MgCd2Zn2CoO6 (Cm)
functional: PBE
density ρ: 5.424 g/cc
average nearest-neighbour interatomic distance: 2.019 Å
lattice constant a: 12.29 Å
b lattice parameter: 3.375 Å
length of lattice vector c: 8.149 Å
interaxial angle β in the conventional cell: 104.4 deg

orthorhombic Cd2MgTe3 (0 1 0) (No. 44), 6.9 Å thick film
functional: r2SCAN+rVV10
CBM depth below vacuum: 3.65 eV

γ-InSe, 2D slab, 2L
functional: PBE0@PBE
calculated E_g (direct): 2.293 eV
observed: bulk InSe (rhombohedral, R3m): smallest direct gap 1.35 eV

RhCuAl2 (P4/mmm), (110) surface, 8.4 Å film
functional: PBE
remark: doubtful: it includes the strain energy of another functional's geometry
surface energy γ: 1.31 J m⁻²